First-principles data

We ran PET-OMAD-S (machine-learned potential) on Cu2BiScSe4 (space group Amm2) and found that its mean atomic volume is 24 A^3/atom.